Simulation summary

With LDA, we obtain for Heusler Pd2ZrAl in #225 (compare: structure) a calculated Kohn–Sham gap in the local-density approximation (LDA) of 0.00 eV. As measured, it has a band gap of 0 eV (Heusler, a metal, no gap).
Calculations on Ta5Re3 in #123 (compare: elements) with LDA yield a calculated Kohn–Sham gap in the local-density approximation (LDA) of 0.00 eV.